According to transition-state theory on r²SCAN+rVV10, the Co monomer on Al(111) with a quarter of the first-layer atoms replaced by Mg (remark: not checked against measurements; the adatom is metastable, as it's lower once it enters or rearranges the surface; functionals disagree on its spin; the added element's arrangement is assumed) has a rate per path of hopping in the easiest direction (25 °C) of 0.0027 s⁻¹, a rate per path of hopping in the easiest direction (100 °C) of 3.1 s⁻¹, a rate per path of hopping in the easiest direction (250 °C) of 9600 s⁻¹ and a rate per path of hopping in the easiest direction (400 °C) of 820000 s⁻¹.